Computed values

formula, symmetry, theory, zero-frequency electronic refractive index, ion-clamped dielectric constant, index of refraction n for 589 nm light, zero-frequency electronic birefringence Δn(0), birefringence at 589 nm, "E_onset (direct absorption, α = 1/μm) [eV]"
Au₂Cl₃ (gold chloride), Fdd2, r2SCAN+rVV10 shifted to the HSE06 gap, 2.65, 7.01, 2.57, 0.499, 0.519, 1.17